First-principles data

Task: estimate the r2SCAN result for Se at the O position (SeO) in monoclinic MgSc₂ZrO in P2/m (substituted fraction x = 1/6).
Answer: lattice constant a 4.515 angstrom, unit-cell parameter b 4.541 angstrom, lattice constant c 4.654 angstrom, ⟨d_NN⟩ (dopant site, 6-fold coordination) 2.513 angstrom and lattice volume change on a per-atom basis 6.327 %

Q: What does HSE06 give for Pd at the Zn position (PdZn) in tetragonal zinc silicate in I-42d (substituted fraction x = 1/12)?
A: The lattice constant a is 7.049 angstrom, the lattice constant c is 6.476 angstrom, the ⟨d_NN⟩ (dopant site, 4-fold coordination) is 2.155 angstrom and the lattice volume change on a per-atom basis is 0.612 %.

Q: What does r2SCAN give for monoclinic La₈RuIrPt₂ in P2/m?
A: The lattice constant a is 6.763 angstrom, the unit-cell parameter b is 8.650 angstrom and the lattice constant c is 6.929 angstrom.

Task: estimate the r2SCAN result for S at the O position (SO) in tetragonal Cu₂CdO₄ in I4₁/a (substituted fraction x = 1/16).
Answer: lattice constant a 5.733 angstrom, lattice constant c 9.477 angstrom, ⟨d_NN⟩ (dopant site, 2-fold coordination) 2.116 angstrom and lattice volume change on a per-atom basis 4.342 %

Task: estimate the PBEsol result for Ni at the Co position (NiCo) (next to 2 Cu and 6 Sn) in trigonal Co₂AuCu₃Sn₆ in P312 (substituted fraction x = 1/6).
Answer: lattice constant a 7.046 angstrom, lattice constant c 5.107 angstrom, ⟨d_NN⟩ (dopant site, 8-fold coordination) 2.577 angstrom and lattice volume change on a per-atom basis 0.183 %

Q: What does r2SCAN give for Cl at the S position (ClS) (next to 1 Ag, 1 Sc and 2 Sn) in orthorhombic ScAgSnS₄ in Imma (substituted fraction x = 1/16)?
A: The lattice constant a is 7.587 angstrom, the unit-cell parameter b is 7.768 angstrom, the lattice constant c is 10.71 angstrom, the ⟨d_NN⟩ (dopant site, 4-fold coordination) is 2.845 angstrom and the lattice volume change on a per-atom basis is 1.257 %.

Task: estimate the r2SCAN result for Cd substituting for Mg in Mg2Pt9Sb in P4/mmm (1 in 8).
Answer: lattice constant a 3.961 angstrom, lattice constant c 12.00 angstrom, ⟨d_NN⟩ (dopant site, 12-fold coordination) 2.823 angstrom and lattice volume change on a per-atom basis 0.509 %

Q: What does r2SCAN give for tetragonal In₄PAs₂Sb in I-4?
A: The lattice constant a is 6.170 angstrom and the lattice constant c is 12.32 angstrom.

Task: estimate the r2SCAN result for Mo at the W position (MoW) (6-fold site) in a sheet of WSTe (substituted fraction x = 1/12).
Answer: lattice constant a 3.371 angstrom, unit-cell parameter b 5.798 angstrom, thickness between the outermost atoms 3.681 angstrom, ⟨d_NN⟩ (dopant site, 6-fold coordination) 2.534 angstrom and per-atom area change ΔA/A_0 0.067 %

Task: estimate the r2SCAN result for Fe at the Rh position (FeRh) (site 1 of 4) in monoclinic Rh₈Pt₃ in C2/m (substituted fraction x = 1/24).
Answer: lattice constant a 8.579 angstrom, unit-cell parameter b 3.834 angstrom, lattice constant c 9.786 angstrom, ⟨d_NN⟩ (dopant site, 12-fold coordination) 2.692 angstrom and lattice volume change on a per-atom basis -0.172 %

Q: What does r2SCAN give for tetragonal NbWMo₁₄ in P4/mmm?
A: The lattice constant a is 6.318 angstrom and the lattice constant c is 6.318 angstrom.

Q: What does r2SCAN give for Al at the Ti position (AlTi) in cubic titanium orthosilicate in F-43m (substituted fraction x = 1/4)?
A: The lattice constant a is 7.848 angstrom, the ⟨d_NN⟩ (dopant site, 4-fold coordination) is 1.733 angstrom and the lattice volume change on a per-atom basis is -1.873 %.

Q: What does r2SCAN give for tetragonal Hf₃Au₅ in P4/mmm?
A: The lattice constant a is 3.523 angstrom, the lattice constant c is 12.01 angstrom, the theoretical density is 16.94 g cm⁻³, the average nearest-neighbor distance is 2.891 angstrom and the minimum distance between any two atoms is 2.876 angstrom.

Task: estimate the HSE06 result for Ta at the vanadium position (Ta_V) in tetragonal yttrium orthovanadate in I4₁/amd (x_Ta = 25%).
Answer: lattice constant a 7.153 angstrom, lattice constant c 6.373 angstrom, ⟨d_NN⟩ (dopant site, 4-fold coordination) 1.838 angstrom and lattice volume change on a per-atom basis 2.603 %

Q: What does r2SCAN give for rhombohedral Ag₃TeS₃F in R3m?
A: The lattice constant a is 7.576 angstrom, the lattice constant c is 11.42 angstrom, the theoretical density is 4.970 g cm⁻³, the average nearest-neighbor distance is 2.359 angstrom and the average distance d_avg from S to the 4 nearest atoms is 2.481 angstrom.

Task: estimate the r2SCAN result for Ga4GeSb2Se in I-42m.
Answer: lattice constant a 5.946 angstrom and lattice constant c 11.91 angstrom